DFT results

formula	case	theory	remark	molecular adsorption energy (negative if bound) [eV]
clean (100) surface of TiN	RuO4 adsorbed on a full inhibitor layer of butylamine (bound by BuNH2 → C4H10N* + ½ H2; 5.6 per nm²), less one molecule per cell,, supercell area of 1.78 nm²	r2SCAN+rVV10	not checked against measurements; the adsorbed precursor has a lower state, perhaps behind a barrier	-3.57
pristine Cu(111)	methoxo(methyl)bis(methylcyclopentadienyl)hafnium adsorbed on a full inhibitor layer of aniline (bound by aniline → C6H6N* + ½ H2; 5.4 per nm²), less one molecule per cell,, supercell area of 1.48 nm²	rev-vdW-DF2//r2SCAN+rVV10	not checked against measurements	-0.55
amorphous SiO2 surface with an OH density of 4.1 nm⁻²	RuO4 adsorbed, supercell area of 1.45 nm²	r2SCAN+rVV10	not checked against measurements; one patch of a glass that a learned potential made; the slab has a lower form	-0.64
pristine W(110)	bis(cyclopentadienyl)dimethylhafnium adsorbed on a full inhibitor layer of (dimethylamino)trimethylsilane (bound by SiMe3(NMe2) → SiC5H14N* + ½ H2; 2.0 per nm²), less one molecule per cell,, supercell area of 1.48 nm²	rev-vdW-DF2//r2SCAN+rVV10	not checked against measurements	-1.60
amorphous Al2O3 surface with an OH density of 7.2 nm⁻²	(1,3-cyclohexadiene)(p-cymene)ruthenium adsorbed, supercell area of 1.11 nm²	r2SCAN+rVV10	not checked against measurements; includes a surface proton's move; one patch of a glass that a learned potential made; the slab has a lower form	-1.28
unpassivated, adsorbate-free p(2x2) Si(100) with asymmetric surface dimers	PCl3 adsorbed, supercell area of 1.18 nm²	optB88-vdW//r2SCAN+rVV10	not checked against measurements	-0.97
pristine Ru(0001)	TiI4 adsorbed, supercell area of 1.01 nm²	RPBE//r2SCAN+rVV10	not checked against measurements	-2.68
pristine Mo(110)	HfI4 adsorbed, supercell area of 1.12 nm²	RPBE//r2SCAN+rVV10	not checked against measurements	-2.91
amorphous TiO2 surface with an OH density of 4.1 nm⁻²	bis(ethylcyclopentadienyl)ruthenium adsorbed on a full inhibitor layer of acetic acid (bound by AcOH + OH* → C2H3O2* + H2O; 4.1 per nm²), supercell area of 1.46 nm²	HSE06-D3(BJ)//r2SCAN+rVV10	not checked against measurements; one patch of a glass that a learned potential made	-1.14
a-Si3N4 with 4.3 NH2/nm² and 4.3 NH/nm²	(cyclopentadienyl)tris(dimethylamido)hafnium adsorbed on a full inhibitor layer of CF3COOH (bound by CF3COOH + NH2* → C2O2F3* + NH3; 3.4 per nm²), less one molecule per cell,, supercell area of 1.16 nm²	optB88-vdW//r2SCAN+rVV10	not checked against measurements; one patch of a glass that a learned potential made; the slab has a lower form	-1.31
hydroxylated monoclinic ZrO2(-111), with 4.5 bridging OH per nm²	MoO2Cl2 adsorbed on a full inhibitor layer of butanethiol (bound by BuSH + OH* → C4H9S* + H2O; 3.0 per nm²), less one molecule per cell,, 1.33 nm² cell	r2SCAN+rVV10	not checked against measurements	-2.38
bare Co(0001)	bis(cyclopentadienyl)cobalt adsorbed on a full inhibitor layer of aniline (bound by aniline → C6H6N* + ½ H2; 2.0 per nm²), 1.47 nm² cell	r2SCAN+rVV10	not checked against measurements; the inhibitors move aside, over an unknown barrier	-0.73